Computed values

| Formula | Symmetry | Case | Functional | Remark | Result |
|---|---|---|---|---|---|
| hexagonal perovskite Ba₃LaRu₂O₉ | - | neutral O self-interstitial, supercell size: 30 atoms, reference: pure elements | MACE-MPA-0 (machine-learned potential) | - | defect formation energy 0.20 eV |
| AlBNP | R3m | neutral O interstitial, 64-atom cell, from the pure elements | rVV10 | - | defect formation energy -2.14 eV |
| ScTi₂N₃ | Immm | - | PET-MAD-S 1.6 (machine-learned potential) | - | lowest optical phonon at the zone centre (negative if imaginary) 224.7 cm⁻¹ |
| Al₂SiS (110) surface | I4̄2d | film 7.8 angstroms in thickness | r2SCAN meta-GGA | - | surface energy 0.83 J/m² |
| In₅Sn₂ | C2/m | - | DFT (PBEsol) | without LO-TO splitting | top optical phonon 103 cm⁻¹ |
| Sb2ScBiSe3Te3 | Pm | - | r2SCAN+D3(BJ) | - | volume 29.8 Å³ per atom |
| CaH₂O₂-II | - | neutral O vacancy (5-fold site), supercell size: 40 atoms, reference: pure elements | r2SCAN meta-GGA | - | defect formation energy 4.20 eV |
| Ti3Cu2Al4 | C2/m | (010) surface, 4.2 Å film | AM05 | doubtful: it includes the strain energy of another functional's geometry | surface energy 1.92 J/m² |
| In₄AlP₃Sb₂ (100) surface | I4̄m2 | film 4.3 angstroms in thickness | BEEF-vdW | doubtful: it includes the strain energy of another functional's geometry | surface energy 0.46 J/m² |
| Sc₄SnGeSe₂ | P2/m | - | DFT-LDA | doubtful: it includes the strain energy of another functional's geometry | energy of mixing from Sc2GeSe and Sc2SnSe in the R-3m structure 19.89 meV/atom |
| InBiO₂ (101̄0) surface | P6₃/mmc | film 8.7 angstroms in thickness | DFT (PBEsol) | doubtful | density of states within about 0.2 eV of the Fermi level 0.194 states/eV per atom |
| Sc4SbAs3O12 | R3m | - | DFT (PBEsol) | - | energy of formation -2.41 eV per atom |